Calculated properties

According to Boltzmann equation in r²SCAN, Ca2LuInTe4 in Cmmm (temperature: 300) has a direction-averaged lattice contribution to the thermal conductivity at 300 K from Boltzmann transport theory at the r2SCAN level of 2.46 W m⁻¹ K⁻¹, a smallest eigenvalue of the κL tensor at 300 K (r2SCAN-BTE) of 2.28 W m⁻¹ K⁻¹, a max/min LTC anisotropy at 300 K (DFT-r2SCAN + BTE) of 1.20, an average frequency-normalised phonon broadening at 300 K at the r2SCAN level of 2.2 % and a proportion of κL due to wave-like phonon tunnelling at 300 K (Boltzmann equation, r2SCAN) of 5.12 %.

At the r²SCAN level, the (130) surface of Sc7SiS5 in Cmcm shows a workfunction of 3.14 eV.

At the r²SCAN+rVV10 level, Ca7Ge4Cl28 in P-1 shows a B0 of 11 GPa.

At the r²SCAN level, Cs3Al3OSe5 in P-1 shows a G of 5 GPa and a modulus of elasticity of 14 GPa.